Simulation summary

amorphous HfO2 with 6.7 F per nm², HfCl4 adsorbed, 1.19 nm² cell | transition-state theory on optB88-vdW//r2SCAN+rVV10 (remark: not checked against measurements; includes a rearrangement of the surface; one patch of a glass that a learned potential made; the slab has a lower form) | Arrhenius activation energy of molecular desorption (250 °C): 1.53 eV | log10 of the rate constant of molecular desorption in s⁻¹ (150 °C): -0.6 | log10 of the rate constant of molecular desorption in s⁻¹ (250 °C): 2.9 | log10 of the rate constant of molecular desorption in s⁻¹ (350 °C): 5.2 | log10 of the rate constant of molecular desorption in s⁻¹ (450 °C): 6.9
pristine Cu(111), reaction [C4H7O2]* + Ru(EtCp)2 → EtCp* + [C4H7O2]Ru(EtCp)* (Ru(EtCp)2 = bis(ethylcyclopentadienyl)ruthenium) at a full inhibitor layer of butanoic acid (bound by nPrCOOH → C4H7O2* + ½ H2; 6.1 per nm²), less one molecule per cell,, 10 Pa gas pressure, 1.48 nm² cell | transition-state theory on optB88-vdW//r2SCAN+rVV10 (remark: not checked against measurements; a surface atom is drawn up, over an unknown barrier; from a constrained structure, not a true saddle; the final products' energy is unknown; with estimated vibrations) | log10 of the net rate per site in s⁻¹, ignoring competing reactions (150 °C): -57.0 | log10 of the net rate per site in s⁻¹, ignoring competing reactions (250 °C): -46.2 | log10 of the net rate per site in s⁻¹, ignoring competing reactions (350 °C): -38.9
pristine W(110), reaction AlEt3 → C6H14Al* + H* (by C-H scission; AlEt3 = triethylaluminium) at a full inhibitor layer of butanethiol (bound by BuSH → C4H9S* + ½ H2; 6.1 per nm²), less one molecule per cell,, 10 Pa gas pressure, 1.48 nm² cell | transition-state theory on rev-vdW-DF2//r2SCAN+rVV10 (remark: not checked against measurements; from a constrained structure, not a true saddle; the inhibitors move aside, over an unknown barrier; the reference layer relaxed to a lower form; the top may be a constrained point on the way into the layer; with estimated vibrations) | log10 of the reverse rate constant in s⁻¹ (250 °C): 1.3 | log10 of the reaction probability per collision (250 °C): -15.5
hydroxylated α-cristobalite SiO2(101) (4.9 single silanols/nm²), Mo(CO)6 adsorbed, 10 Pa gas pressure, 1.63 nm² cell | transition-state theory on ωB97M-V//r2SCAN+rVV10 (remark: not checked against measurements) | log10 of the equilibrium fractional coverage by the intact molecule, ignoring reactions (250 °C): -8.1
clean (100) surface of TiN, bis(ethylcyclopentadienyl)ruthenium adsorbed on a full inhibitor layer of imidazole (bound by imidazole → C3H3N2* + ½ H2; 3.9 per nm²), 1.78 nm² surface unit cell | transition-state theory on rev-vdW-DF2//r2SCAN+rVV10 (remark: not checked against measurements; with estimated vibrations) | Arrhenius activation energy of molecular desorption (250 °C): 0.71 eV | log10 of the rate constant of molecular desorption in s⁻¹ (150 °C): 9.8 | log10 of the rate constant of molecular desorption in s⁻¹ (250 °C): 11.4 | log10 of the rate constant of molecular desorption in s⁻¹ (350 °C): 12.5
β-Si3N4(0001) terminated with 6.0 Cl/nm² and 6.0 NH/nm², reaction N-H* + HfCl4 → N-HfCl3* + HCl, 1.50 nm² surface unit cell | optB88-vdW//r2SCAN+rVV10 (remark: not checked against measurements) | reaction energy (from the separated reactants to the adsorbed products): 1.63 eV | reaction energy (from the separated reactants to the separated products): 1.83 eV | desorption energy of the gaseous product: 0.20 eV
pristine Ru(0001), reaction Ru(tmm)(CO)3 → C7H5O3Ru* + H* (by C-H scission; Ru(tmm)(CO)3 = tricarbonyl(trimethylenemethane)ruthenium) at a full inhibitor layer of butyl(dimethylamino)dimethylsilane (bound by SiMe2(nBu)(NMe2) → SiC8H20N* + ½ H2; 1.9 per nm²), 1.57 nm² surface unit cell | r2SCAN+rVV10 (remark: the inhibitors move aside, over an unknown barrier) | reacting C-H distance at the transition state: 1.65 Å | reacting C-Ru distance at the transition state: 2.10 Å | reacting H-Ru distance at the transition state: 1.62 Å
hydrogen-terminated silicon (110) surface with one H atom on each topmost Si, reaction GeCl4 → GeCl3* + Cl* (opening one of the surface's Si-Si bonds), 1.25 nm² surface unit cell | r2SCAN+rVV10 (remark: a structure isn't fully relaxed) | Ge-Si distance at the transition state (a bond that the reaction forms): 2.69 Å | Cl-Si distance at the transition state (a bond that the reaction forms): 2.24 Å | Ge-Cl distance at the transition state (a bond that the reaction breaks): 2.68 Å | Si-Si distance at the transition state (a bond that the reaction breaks): 2.58 Å | lower bound on the transition state's imaginary frequency: 172 cm-1